Calculated properties

At the PBEsol level, Rh$_7$In$_3$ in C2/m shows a bulk modulus of 208 GPa.